Computed values

crystal & system & method & remark & log10 of the rate of passage through the TS in s⁻¹ per free site from the gas-phase reactant at 1 Torr and 25 °C & log10 of the rate of passage through the TS in s⁻¹ per free site from the gas-phase reactant at 1 Torr and 250 °C & log10 of the rate of passage through the TS in s⁻¹ per free site from the gas-phase reactant at 1 Torr and 600 °C & log10 of the rate constant in s⁻¹ for reaction from the adsorbed state at 25 °C & log10 of the rate constant in s⁻¹ for reaction from the adsorbed state at 250 °C & log10 of the rate constant in s⁻¹ for reaction from the adsorbed state at 600 °C \\
\hline
α-cristobalite SiO2(101) with 4.9 single silanols per nm² & etch step (*NH)Si(CH3)3 + HCl(g) → *NH2 + SiCl(CH3)3(g) (HCl breaking the last Si-N back bond), 1.63 nm² cell & transition-state theory on HSE06-D3(BJ)//r2SCAN+rVV10 with a CCSD(T) cluster correction & r2SCAN+rVV10 missed its lab check on barriers; a higher saddle may lie on the way; the saddle covers only a later part of the step & -6.6 & -3.1 & -1.2 & -6.0 & 2.0 & 6.3 \\
H-terminated Si(100)-(2×1) (one H per dimer atom) & etch step H2O2(g) → H2O (near the surface, with no covalent bond to it) + O (on the site's neighbour Si and a further Si), with the surface's Si-Si parted (the first reaction of H2O2 near the Si-Si back bond of (*Si)2(*SiH)SiH; biaxially strained by +2%), 1.23 nm² surface cell & transition-state theory on HSE06-D3(BJ)//r2SCAN+rVV10 & r2SCAN+rVV10 missed its lab check on barriers; another bond may react more easily & -11.9 & -5.8 & -2.3 & -6.2 & 1.4 & 5.5 \\